Computed values

interstitial O at the coincidence interface of Al-terminated θ-CuAl2(001) with TiN(001) (one solute atom per 0.72 nm², matched at 1:4 surface cells, rotated by 0°, TiN strained by 0.3% and 0.3%) was studied in r²SCAN (remark: this method missed its lab check; an idealized interface, with no sites tried inside the TiN), where its Rice-Wang change in the work of separation per solute atom (negative if embrittling) (solute on the CuAl2 fracture surface) equals -0.33 eV and its change in the work of separation per area (solute on the CuAl2 fracture surface) equals -0.07 J/m². Within RPBE, carbon segregated at the Ir(111)∥Ti(0001) coincidence interface (area per solute 1.02 nm², surface cell ratio 16:13, relative rotation 13.9°, residual Ti strain 2.7% / 2.7%) (remark: the same calculation in r2SCAN missed its lab check; an idealized interface, with no sites tried inside the Ti; the interface's composition is only metastable; a lower structure may exist; the conductor would break within itself first) is found to have a Rice-Wang change in the work of separation per solute atom (negative if embrittling) (solute on the Ti fracture surface) of -1.02 eV. Within RPBE, fcc Rh symmetric tilt Σ5 (310)/[001] GB with C solute (one segregated atom for every 0.91 nm² of boundary) (remark: only its sign in r2SCAN was checked against measurements) is found to have a Rice-Wang change in the work of separation per solute atom (negative if embrittling) (solute left where the cleavage finds it) of -0.48 eV. Within PBEsol, Si solute atom at the Σ3 (112) symmetric tilt grain boundary about [1-10] in fcc Al (one segregated atom for every 0.78 nm² of boundary) (remark: only its sign in r2SCAN was checked against measurements) is found to have a Rice-Wang change in the work of separation per solute atom (negative if embrittling) (solute left where the cleavage finds it) of 0.09 eV.